LAK on r2SCAN geometries run on amorphous InGaZnO₄ cooled from the melt at 3 K/ps, In atom (bonded to 6 O; 3.32 Å from the defect) at an O vacancy holding one H (charge +1; as H on metal; the missing O was bonded to 3 In and 1 Zn; nearest metals Zn at 2.0 Å, In at 2.0 Å, In at 2.7 Å, In at 3.1 Å and Ga at 3.3 Å) (remark: such values missed their lab check, which had only other elements; a learned potential made the glass) finished: C_Q(¹¹⁵In) = -198 MHz